Simulation summary

An O atom (bonded to 3 In; 3.19 Å from the defect) at an O vacancy holding one H (charge -1; as H on metal; the missing O was bonded to 2 In and 1 Ga; nearest metals In at 1.9 Å, In at 2.5 Å, Ga at 3.1 Å, Ga at 3.7 Å and Ga at 3.8 Å) in amorphous InGaZnO4 (a-InGaZnO4) was studied in r²SCAN (remark: such values missed their lab check; a learned potential made the glass; it may ionize in a larger cell; metals trap two of the electrons, and in HSE06 such forms are almost never as stable as charge +1; the sign means little, as η is near 1), where its quadrupole coupling C_Q of ¹⁷O equals 5.08 MHz and its field-gradient asymmetry η equals 0.96.